Calculated properties

According to HSE06, a Cl interstitial defect in c-BAs has a nearest-neighbour Cl–B distance, charge state +1 of 1.72 Å, a nearest-neighbour Cl–B distance, charge state 0 of 1.80 Å and a nearest-neighbour Cl–B distance, charge state -1 of 1.79 Å. According to HSE06, a Cl interstitial defect in c-BN has a nearest-neighbour Cl–B distance, charge state +1 of 1.60 Å, a nearest-neighbour Cl–B distance, charge state 0 of 1.58 Å and a nearest-neighbour Cl–B distance, charge state -1 of 1.62 Å.